Computed values

[AM05] Sn2GePb5 (Cmm2), +1% biaxial strain in the (001) plane: mean atomic volume = 37.8 Å^3/atom
[GGA-PBEsol] BaPdO3 (P63mc), -2.4% uniaxial strain along [11-20]: total energy per atom referenced to zero strain = 2.908 meV/atom, σ (uniaxial, tension positive) = -2.685 GPa
[r²SCAN] orthorhombic intermetallic CrAu5 (Cmmm): formation enthalpy = -0.06 eV per atom
[HSE06] TiAg3 (I4/mmm): theoretical band gap E_g = 0.00 eV
[HISS] Fe3MnB2 (Fmm2): mean atomic volume = 10.0 Å^3/atom
[BLYP] NbPt2 (Immm), +4.5% shear strain between [100] and [001]: electronic DOS in a window of about ±0.2 eV centered on the Fermi energy = 0.642 states/eV per atom, mean carrier speed at the Fermi energy = 5.559 10⁵ m/s, total energy per atom referenced to zero strain = 6.667 meV/atom, shear stress τ = 2.761 GPa
[GGA-PBEsol] monoclinic strontium gallium hydride SrGaH5 (P2_1), lattice fixed to that of BaGaH5: theoretical lowest direct bandgap = 3.181 eV
[r2SCAN50] tetragonal Mg2SeTe (P4/mmm): theoretical lowest direct bandgap = 3.987 eV
[r²SCAN] monoclinic ScCd2NaSe3S (Cm): direction-averaged hole mass m_h (harmonic mean) = 0.966 m0
[SevenNet-0 (machine-learned potential)] ScNi4Ga (Cmmm): mean atomic volume = 13.4 Å^3/atom
[Stillinger-Weber (force field)] Zn3Hg3SeTe5 (Pmm2): lowest q = 0 optical phonon frequency ν_opt (minus sign if imaginary) = 27.99 cm^-1
[LDA] monoclinic Ga2Ag2S3Te (C2), (001)-plane biaxial strain: +3%: total energy per atom referenced to zero strain = 9.831 meV/atom, average in-plane stress (tensile positive) = 2.347 GPa
[LDA] monoclinic strontium calcium nitride SrCaN4 (C2): electronic DOS in a window of about ±0.4 eV centered on the Fermi energy = 0.457 states/eV per atom
[revTPSS] rhombohedral intermetallic SrCaPt3Zn (R3m), at p = 10 GPa: mean atomic volume = 17.5 Å^3/atom
[TM] cubic intermetallic TiAgCu4 (F-43m) (remark: doubtful: it includes the strain energy of another functional's geometry): formation enthalpy = -0.04 eV per atom
[r²SCAN] Y2O2Te (I4/mmm), +1.6% uniaxial strain along [100]: theoretical band gap E_g = 1.33 eV
[GGA-PBEsol] tetragonal calcium rhodium gallium germanide CaRh2GaGe (I4mm): lowest q = 0 optical phonon frequency ν_opt (minus sign if imaginary) = 128.3 cm^-1, ab-plane electron-phonon resistivity at 300 K = 19.59 uOhm cm, phonon-limited resistivity along the c axis at 300 K = 11.61 uOhm cm, λ_ep = 0.275, electronic mean free path ℓ at 300 K = 9.504 nm
[r²SCAN] Pb4SnTe5 (R-3m), -3% biaxial strain in the (0001) plane, other dimensions held: lowest q = 0 optical phonon frequency ν_opt (minus sign if imaginary) = 34.68 cm^-1
[PET-OMAD-S+D3(BJ) (machine-learned potential)] Mg2H2O3 (P-3m1) (remark: without LO-TO splitting): highest Γ-point phonon frequency = 3740 cm^-1
[r²SCAN] tetragonal intermetallic SrMg2Sn2 (I4/mmm), ε_[110] = +1.2%, uniaxial: lowest q = 0 optical phonon frequency ν_opt (minus sign if imaginary) = 46.25 cm^-1
[GGA-PBEsol] monoclinic HfSn2SiO8 (C2/m) (remark: doubtful): direction-averaged lattice contribution to the thermal conductivity at 300 K = 7.530 W/(m K), mean κ_lat of the monoisotopic crystal at T = 300 K = 7.598 W/(m K)
[rVV10] trigonal CdF2 (cadmium(II) fluoride) (P3m1): lowest q = 0 optical phonon frequency ν_opt (minus sign if imaginary) = 41.62 cm^-1
[PET-MAD-S 1.6+D3(BJ) (machine-learned potential)] orthorhombic Al3B2As5 (Imm2), (100)-plane biaxial strain: +1.5%: total energy per atom referenced to zero strain = 5.536 meV/atom, average in-plane stress (tensile positive) = 3.101 GPa
[LDA] BaCa (Cmmm), on the lattice of BaSr: electronic DOS in a window of about ±0.2 eV centered on the Fermi energy = 1.414 states/eV per atom, mean carrier speed at the Fermi energy = 2.346 10⁵ m/s
[GGA-PBEsol] hexagonal CrN (chromium mononitride) (P6_3mc): calculated density = 6.958 g cm⁻³, mean distance to the closest neighbouring atom = 1.963 Å, lattice parameter a = 5.354 Å, unit cell dimension c = 5.077 Å, Cr-site bond length averaged over the 6 nearest neighbours = 2.002 Å; vs observed: CrN (cubic, Fm-3m): density = 6.14 g/cm³ (theoretical)
[GGA-PBEsol] orthorhombic intermetallic CoAl5 (Pmmm): lowest q = 0 optical phonon frequency ν_opt (minus sign if imaginary) = 114.9 cm^-1
[WC] tetragonal MgBaNF (P4/nmm): electron band mass = 0.40 m0
[HSE12] tetragonal lanthanum manganese oxide La2MnO4 (I4/mmm), at p = 16 GPa: theoretical band gap E_g = 3.12 eV
[HSE06] cubic tantalum titanium carbide TaTi3C4 (Pm-3m): theoretical band gap E_g = 0.00 eV
[SCAN0] Na3TeF (Pm-3m), +3.6% uniaxial strain along [111], other dimensions held: theoretical band gap E_g = 4.12 eV
[GGA-PBEsol] SnPb3STeSe2 (Pmm2), +2% uniaxial strain along [100]: lowest q = 0 optical phonon frequency ν_opt (minus sign if imaginary) = 13.29 cm^-1
[r²SCAN] trigonal magnesium cadmium selenide MgCd2Se3 (P-3m1): mean atomic volume = 22.2 Å^3/atom